Simulation summary

[r2SCAN+rVV10] zinc and zirconium co-doped GaN, rocksalt phase, at 25% and 25% of the cation sites, respectively, stress-free, one quasi-random Ga24Zn12Zr12N48 cell (remark: not checked against measurements): lattice parameter a = 4.368 angstrom
[r2SCAN on HSE06 geometries] quartz (SiO2) [P3_221], Ir interstitial, charge +1, spin 1, about C2 symmetry, nucleus: O with 2 Si at 1.61 to 1.62 Å, 3.59 Å from the atom with the most spin, mean of 2 alike (remark: in a test radical the isotropic part was over 25% off the all-electron value): Fermi contact hyperfine coupling a_iso of ¹⁷O = -0.82 MHz, electron–nuclear dipolar coupling constant T for ¹⁷O (A∥ = A_iso + 2T) = -0.32 MHz
[GGA-PBEsol] non-polar Pbcn phase of HfO2 with 3.12% of the cations replaced by Mg and 1.56% of the O sites vacant for charge compensation, clamped to the polar phase's (001) plane at 0% biaxial strain, in its own lowest orientation, one quasi-random Hf31MgO63 cell (remark: not checked against measurements): shortest lattice parameter of the pseudocubic cell = 5.015 angstrom, intermediate axis length of the pseudocubic unit cell = 5.221 angstrom, longest pseudocubic lattice constant = 5.594 angstrom
[r²SCAN] amorphous InGaZnO4 of low density (4.75 g/cm³), Ga atom (bonded to 4 O; 3.56 Å from the defect) at interstitial H (charge -1; as a hydroxyl; nearest metals Zn at 2.5 Å, Zn at 2.5 Å, Zn at 3.2 Å, Ga at 3.6 Å and In at 3.6 Å) (remark: not checked against measurements; a learned potential made the glass; metals trap two of the electrons, and in HSE06 such forms are almost never as stable as charge +1; without the cell's charged background, about 0.2 eV higher per unit of positive charge; with the core hole its sign may differ): Ga 1s binding energy shift without final-state effects, relative to the Ga average in the defect-free film = -0.41 eV, initial-state gallium 1s core-electron binding energy minus that of the same atom without the defect = -0.12 eV
[detailed balance with unit sticking on optB88-vdW//rev-vdW-DF2] Al(N(CH3)2)2(CH3COCHCOCH3) surface species on the Al/Co-terminated (110) facet of CoAl, acac: acetylacetonate (remark: the same calculation in rev-vdW-DF2 missed its lab check on binding energies): log₁₀ of the desorption rate coefficient in s⁻¹ at 200 °C = -4.8, log₁₀ of the desorption rate coefficient in s⁻¹ at 300 °C = 0.0, log₁₀ of the desorption rate coefficient in s⁻¹ at 400 °C = 3.3
[r2SCAN-D4//ωB97X-D3(BJ)] gas-phase dissociative electron attachment e⁻ + Ru(Me-amd)(CO)2 → Ru(CO)2 + Me-amd⁻, Me-amd: N,N'-dimethylacetamidinato (remark: not checked against measurements): minimum energy thermochemically required for the reaction at 0 K = 2.35 eV
[RPBE//r2SCAN+rVV10] N-covered Ru(0001) at a coverage of 5.3 N atoms/nm², starting from the clean surface, removal of one surface atom as Ru(g), 0.76 nm² cell (remark: not checked against measurements; an upper bound): lowest removal energy found among the sites, with any ligands supplied by the surface = 7.50 eV
[transition-state theory on r2SCAN+rVV10] NH2/NH-terminated amorphous Si3N4 (4.3 NH2/nm², 4.3 NH/nm²), reaction N-H* + Ru(EtCp)2 → N-Ru(EtCp)* + EtCpH (Ru(EtCp)2 = bis(ethylcyclopentadienyl)ruthenium) at a full inhibitor layer of methanesulfonic acid (bound by MeSO3H + NH2* → CH3SO3* + NH3; 3.4 per nm²), less one molecule per cell,, 1.16 nm² cell, gas at 10 Pa (remark: not checked against measurements; a spectator ligand has slipped on or left its metal; an unconfirmed saddle; its edge-sharing tetrahedra may be unusually reactive; one patch of a glass that a learned potential made; the separated products may be too high; the slab has a lower form; with estimated vibrations): log10 of net reaction events per site per second at 150 °C, disregarding competing reactions = -30.7, log10 of net reaction events per site per second at 250 °C, disregarding competing reactions = -25.1, log10 of net reaction events per site per second at 350 °C, disregarding competing reactions = -21.3
[DFT-LDA] orthorhombic antipolar HfO2 (space group No. 61, Pbca) containing lanthanum on 12.5% of its cation sites and charge-balancing oxygen vacancies on 3.12% of its O sites, stress-free, one quasi-random Hf28La4O62 cell (remark: not checked against measurements): shortest lattice parameter of the pseudocubic cell = 5.012 angstrom, intermediate axis length of the pseudocubic unit cell = 5.094 angstrom, longest pseudocubic lattice constant = 5.225 angstrom
[HSE06 on r2SCAN+rVV10 geometries] rutile-type TiO2 with 1 C substituted for Ti per 8 formula units, stress-free, space group Cm (remark: not checked against measurements): computed bandgap energy = 3.75 eV
[r2SCAN + spin-orbit coupling + Boltzmann transport with a constant relaxation time] ScAuAl [P-62c], r2SCAN structure (remark: the same calculation in r2SCAN missed its lab check on Hall coefficients for a constant mean free path; so anisotropic that a polycrystal's value can lie far from the mean): ordinary RH (B ∥ a, B → 0, 295 K) = 0.424 ×10⁻¹⁰ m³/C, ordinary weak-field Hall coefficient at 295 K with the field along the c axis (negative for electron-like carriers) = 31.1 ×10⁻¹⁰ m³/C, ordinary RH at 295 K (low-field limit, directional average, negative if electron-like) = 10.7 ×10⁻¹⁰ m³/C
[DFT-LDA] anatase cell of 8 TiO2 units with 2 In and 1 Mo occupying Ti positions, lowest arrangement found, stress-free, space group P1, the ideal anatase cell's axes a ≤ b (remark: not checked against measurements): lattice parameter a = 3.783 angstrom, b-axis length = 3.809 angstrom, unit cell parameter c = 9.975 angstrom, Vf.u. = 35.93 Å^3, maximum lattice angle deviation from 90° = 0.5 degrees
[DD-PBE0] N on O's site in amorphous In2O3, mean over sites (remark: a learned potential made the glass; not checked against measurements, and a related check on crystals missed; a single hole may be bound too weakly): (+1/0) donor level below the conduction band = 0.44 eV, (0/−1) acceptor level below the conduction band = 0.62 eV, (+1/0) donor level above the valence band = 2.19 eV, (0/−1) acceptor level above the valence band = 2.02 eV
[ωB97X-D3(BJ)] gaseous Cu(O2CH)2⁺, singlet, cation of: bis(formato)copper: stockholder (Hirshfeld) charge on Cu = 0.87 e, Hirshfeld charge on each formato ligand = 0.06 e
[r2SCAN+rVV10] otherwise H-covered Si(001)-2×1 with unrebonded SB steps, reaction Br* + H* → HBr(g) (recombinative desorption) at two neighbouring atoms of a step's edge (Si-Br and Si-H), 4.73 nm² cell (remark: its electronic state is in doubt): zero-point vibrational energy (ZPVE) correction to the reaction energy for forming the separated products = -0.09 eV
[detailed balance with unit sticking on optB88-vdW//rev-vdW-DF2] CH3I on Al-terminated gamma-TiAl(110) (remark: the same calculation in rev-vdW-DF2 missed its lab check on binding energies): log₁₀ of the desorption rate coefficient in s⁻¹ at 200 °C = 10.5, log₁₀ of the desorption rate coefficient in s⁻¹ at 300 °C = 11.1, log₁₀ of the desorption rate coefficient in s⁻¹ at 400 °C = 11.6
[HSE06 (partly with r2SCAN force constants) + T-matrix and Boltzmann transport] zinc blende Ge0.5Si0.5, Br incorporated on the Ge sublattice, ordered model, charge +1, no free-carrier scattering, 1e20 defects/cm³ (remark: the same calculation in r2SCAN missed its lab check on dopants that give free carriers; rough, as its electronic state depends on the k-points; the real, disordered material conducts heat much less well; rough, as an atom is too loosely held to be harmonic): mean rate of pure mass-difference scattering of phonons by defects at 0.5 THz = 9.5e-05 ns⁻¹, mean rate of pure mass-difference scattering of phonons by defects at 1 THz = 0.0017 ns⁻¹, mean rate of pure mass-difference scattering of phonons by defects at 1.5 THz = 0.010 ns⁻¹, mean rate of pure mass-difference scattering of phonons by defects at 2 THz = 0.046 ns⁻¹, mean rate of pure mass-difference scattering of phonons by defects at 3 THz = 0.77 ns⁻¹, mean rate of pure mass-difference scattering of phonons by defects at 4 THz = 0.92 ns⁻¹
[PBEsol on r2SCAN+rVV10 geometries] perovskite SrTiO3 with 1 La for Sr and 1 Al for Ti in 4 formula units, lowest arrangement found, (001) film clamped to the lattice of SrRuO3, space group P1, pseudocubic axes a ≤ b (remark: not checked against measurements; for one orientation of the dopants): average a-axis dynamical effective charge of strontium = 2.58 e, average Born effective charge of Sr along the b axis = 2.58 e, site-averaged BEC of Sr along c = 2.60 e, average a-axis dynamical effective charge of lanthanum = 4.41 e, average Born effective charge of La along the b axis = 4.14 e, site-averaged BEC of La along c = 4.18 e
[ωB97M-V//r2SCAN+rVV10] hydroxylated m-ZrO2(-111) surface (4.5 bridging OH/nm²), inhibitor layer of acetylacetone (enol) (bound by Hacac + OH* → C5H7O2* + H2O), 1.33 nm² cell (remark: r2SCAN+rVV10 missed its lab check on layers' densities and losses): coverage-dependent reaction energy per added molecule (0 to 0.8 molecules per nm²) = -1.12 eV, coverage-dependent reaction energy per added molecule (0.8 to 1.5 molecules per nm²) = -1.16 eV, coverage-dependent reaction energy per added molecule (1.5 to 2.3 molecules per nm²) = -1.21 eV, coverage-dependent reaction energy per added molecule (2.3 to 3 molecules per nm²) = -0.58 eV, coverage-dependent reaction energy per added molecule (3 to 3.8 molecules per nm²) = 0.14 eV
[GGA-PBEsol] Co [P63/mmc], cleavage through a sheet of Se on Co sites in the (0001) plane, 4.78 Se per nm² or 1 per 4 primitive cells of the plane, neutral cell, cut between atomic planes 1.98 Å apart: max. atomic magnetic moment (rigid opening displacement δ = 2.2 Å) = 1.77 μ_B, largest local moment μ_max in the unrelaxed, widely separated halves = 1.77 μ_B
[TASK] vacant Si site near the boundary between Si3N4 and a Si(001) substrate, 3.8 Å into the Si from interface 2, at a site bonded to 4 Si (remark: one site in one model; one charge is only metastable; includes a wider rearrangement of the stack; not converged with the cell's size; the same calculation in HSE06 missed its lab check): (+1/0) charge transition level above the Si VBM = -0.36 eV
[scalar-relativistic r2SCAN] an isolated pair of neutral Li and Be atoms, lowest electronic state found, relative to the separate atoms (remark: not checked against measurements): interaction energy at a separation of 2 Å = -0.023 eV, interaction energy at a separation of 2.2 Å = -0.417 eV
[HSE] Se-site Nb in free-standing 2H-WSe2 single layer (remark: a charge is only barely stable): favored charge state with the Fermi energy at the gap centre = 0.00 e, stable charge state, max. = 1 e, smallest stable q (signed) = -1 e
[r2SCAN+rVV10] Pca2_1 HfO2(001) ferroelectric capacitor with CoAl(110) top and bottom electrodes in short circuit, 8 cation planes thick, CsCl-type CoAl strained to fit the film, abrupt single-domain model, polarization counted from cubic fluorite, at the interface that the polarization points away from (remark: not checked against measurements; the electrode is strained by up to 7.3%): O(film)–Al(electrode) contacts per unit interface area = 10.2 per nm², d_min(O_film–Al_electrode) = 1.86 angstrom, average O–Al contact length (O in the film, Al in the electrode) = 1.92 angstrom, O(film)–Co(electrode) contacts per unit interface area = 7.6 per nm², d_min(O_film–Co_electrode) = 1.93 angstrom, average O–Co contact length (O in the film, Co in the electrode) = 1.99 angstrom